Calculated properties

substrate-free cubic CeO2 film (Fm-3m fluorite phase, (111) orientation, 6 cation layers), 1×2 cell with bare faces: 1 Hf substituted for Ce, 102 Å² cell, dopants in the central layers
functional: r²SCAN+rVV10
remark: not checked against measurements
ECN_av(Hf): 8.0
avg. bond length (Hf): 2.241 Å
average atoms-in-molecules (AIM) charge on hafnium: 2.71 e
bond-vector change averaged over bonds far from the dopants: 0.01 Å